DFT results

GaAl<sub>2</sub>SbAs<sub>2</sub> (I-4m2, tetragonal); SevenNet-l3i5 (machine-learned potential); elastic constant C<sub>44</sub> 32.75 GPa; Voigt-Reuss-Hill Poisson ratio ν<sub>VRH</sub> 0.302; theoretical Vickers hardness (H<sub>v</sub>, empirical model) 4.049 GPa; aggregate compressional wave velocity V<sub>P</sub> 4.749 km/s; isotropic aggregate V<sub>S</sub> 2.527 km/s; Debye temperature from elastic constants 283.6 K
RbSnBr<sub>3</sub> (Pm-3m, cubic), -0.5% biaxial strain in the (111) plane; PBE; lowest zone-center optical phonon frequency (negative if imaginary) -29.38 cm^-1
Pb<sub>11</sub>Bi (Pmm2, orthorhombic); optB88-vdW (remark: doubtful); D(E) averaged from about 0.4 eV below to about 0.4 eV above E<sub>F</sub> 0.522 states/eV per atom
RuIr (P-6m2, hexagonal), +1% biaxial strain in the (10-10) plane, other dimensions held; SCAN; D(E) averaged from about 0.2 eV below to about 0.2 eV above E<sub>F</sub> 0.830 states/eV per atom; ⟨v<sub>F</sub>⟩ 5.810 10⁵ m/s
ScSnSe<sub>2</sub>I (I-4m2, tetragonal), +1% uniaxial strain along [001]; r2SCAN; theoretical band gap 0.9 eV
PtSTe (Cm, monoclinic), Pm order with 50% unlike pairs; PBE+D3(BJ); theoretical density 9.740 g/cm3; mean nearest-neighbour (NN) spacing 2.544 Å
GaAlAs<sub>2</sub> (P3m1, trigonal); GW (G0W0 from PBEsol); theoretical lowest direct bandgap 1.520 eV
Co<sub>3</sub>In<sub>2</sub>Te<sub>2</sub> (R-3m, rhombohedral), no spin; PBEsol; length of lattice vector a 5.413 Å; unit-cell parameter c 14.96 Å; theoretical density 8.685 g/cm3; mean nearest-neighbour (NN) spacing 2.523 Å